formula & system & functional & remark & lower-bound estimate of the decadic logarithm of the uptake-rate ratio of TiN(100) to Al$_2$O$_3$ at 400 °C & upper limit of lg(R_TiN(100)/R_Al$_2$O$_3$) at T = 400 °C \\
\hline
bare TiN(100) versus amorphous Al2O3 with 7.2 OH per nm² & initial uptake of MoOCl4 after the inhibitor pyridine (100 Pa; a full layer wherever it stays), precursor at 10 Pa & transition-state theory on rev-vdW-DF2//r2SCAN+rVV10 (no better than guessing on published processes) & this method missed its lab check on sticking probabilities; first steps on ideal surfaces, not a film's selectivity; one patch of a glass that a learned potential made; the limits are for a further step that takes 1 s or no time; the slab has a lower form; this approach missed its lab check on selectivity; uptake on TiN(100) may be too high & -4.4 & 0.0 \\